DFT results

## W2MoSi6 (space group C222), -2.4% biaxial strain in the (100) plane
DFT (r2SCAN) results
lowest optical phonon at the zone centre (negative if imaginary): 167.7 cm⁻¹

## dhcp aluminium
DFT (r2SCAN) results
remark: without LO-TO splitting
highest zone-center phonon: 337 cm-1

## RuMoGeSi3 (space group P4mm)
DFT (LDA) results
density: 7.374 g/cm³
mean distance to the nearest neighbour: 2.510 Å
lattice constant a: 3.212 Å
lattice constant c: 7.727 Å
mean distance from the Ru site to its 10 nearest neighbours: 2.574 Å

## Ru3Rh2NiAl6 (space group Immm), +1.5% shear strain between [001] and [100]
DFT-PBE results
mean distance to the nearest neighbour: 2.568 Å
shortest distance from Rh to its first shell of neighbours: 2.579 Å
longest distance from Rh to its first shell of neighbours: 2.587 Å